GFN1-xTB (tight binding) predicts that Al₇As₆P (R3m, No. 160) has a volume of 21.6 A^3/atom. DFT (LDA) gives MgHg6Te7 (R3m) (+1.6% uniaxial strain along [0001]) a calculated energy band gap of 0.00 eV. DFT-HSE06 predicts that La₆Al₃ZnCd₂ intermetallic (Cmmm, No. 65) has a compression modulus of 48 GPa. HISS predicts that Ti₂MoPd intermetallic (P4/mmm, No. 123) has a calculated energy band gap of 0.00 eV.